HSE06 hybrid DFT predicts that Ni3AgAl4 [#229] has a density of states within about 0.4 eV of the Fermi energy of 0.291 states/eV per atom and an E_mix (ref. NiAl and AgAl, both Pm-3m) of 59.40 meV atom⁻¹.

SevenNet-l3i5 (machine-learned potential) predicts that the (11-20) surface of CaPtP [P-6m2] (4.0 Å film) has an E_surf of 0.91 J m⁻².